Calculated properties

r2SCAN molecular dynamics run on aluminium fluoride (AlF3), primary knock-on aluminum atom, α-AlF3 structure, bonded to 6 F, 176-atom cell at 0 K, kicked about 3° off [10-10], 40° from pointing at a bonded neighbour, on a line that passes 1.1 Å from the F atom 1.4 Å ahead finished: peak displacement of the struck atom (35.7 eV recoil) = 4.26 Å, peak displacement of the struck atom (42.8 eV recoil) = 4.83 Å, peak displacement of the struck atom (51.4 eV recoil) = 5.71 Å, peak displacement of the struck atom (61.6 eV recoil) = 6.39 Å, peak displacement of the struck atom (74 eV recoil) = 6.60 Å, peak displacement of the struck atom (81 eV recoil) = 6.61 Å
r2SCAN molecular dynamics run on indium phosphide (InP) (F-43m), primary knock-on phosphorus atom, bonded to 4 In, 144-atom cell at 0 K, kicked along [-0.08 -1 -0.75], 33° from pointing at a bonded neighbour, on a line that passes 0.7 Å from the P atom 4.1 Å ahead finished: peak displacement of the struck atom (6.91 eV recoil) = 2.12 Å, peak displacement of the struck atom (8.29 eV recoil) = 2.42 Å, peak displacement of the struck atom (9.95 eV recoil) = 2.80 Å, peak displacement of the struck atom (11.9 eV recoil) = 3.53 Å, peak displacement of the struck atom (14.3 eV recoil) = 3.45 Å, peak displacement of the struck atom (15.7 eV recoil) = 5.04 Å